Calculated properties

DFT-PBE predicts that Ni$_{2}$Cu$_{5}$ (C2/m) has a shortest Ni–X distance (X in the first shell) of 2.516 Å and a maximum first-shell bond length around nickel of 2.553 Å. MACE-MPA-0+D3(BJ) (machine-learned potential) predicts that Ag2MgGeS4 (Aem2) has a formation energy of -0.59 eV per atom. DFT (LDA) predicts that SiGe$_{3}$ (P$\bar{4}$m2) (under biaxial strain of +3.6% in the (001) plane) has a min. optical phonon freq. at Γ (imag. as negative) of 91.31 cm⁻¹. DFT (LDA) predicts that Zr$_{2}$SeTe$_{3}$ (P3m1) (-1.2% axial strain in the [1$\bar{1}$00] direction) has a computed bandgap of 0.00 eV. DFT-r2SCAN predicts that zinc-blende SiGe (F$\bar{4}$3m) has an a of 5.544 Å, a mass density of 3.926 g/cm³ and a mean nearest-neighbour (NN) spacing of 2.401 Å. DFT-PBE gives C54 TiSi2 (Fddd) (-1% uniaxial strain along [001]) a DOS within ~0.2 eV of E$_{F}$ of 0.364 states/eV per atom, a strain energy of 1.779 meV/atom and a longitudinal stress in uniaxial tension (+) or compression (−) of -4.033 GPa. DFT-PBE predicts that GaAlN$_{2}$ (Pm) has an energy relative to the Pmn21 phase of -0.090 meV/atom. DFT-PBEsol gives HfV3Si8 (Amm2) an a of 7.147 Å, a b lattice parameter of 3.466 Å, a lattice parameter c of 13.12 Å, a mass density of 5.683 g/cm³, a mean nearest-neighbour (NN) spacing of 2.460 Å and a shortest Hf–X distance (X in the first shell) of 2.630 Å.